First-principles data

1. GaAl4P2As3 (I-4m2, #119), +1.5% [110] uniaxial strain: r²SCAN average transverse strain -0.467 %
2. Bi2WO6 (Aea2, #41), -0.75% [010] uniaxial strain: r²SCAN average transverse strain 0.165 %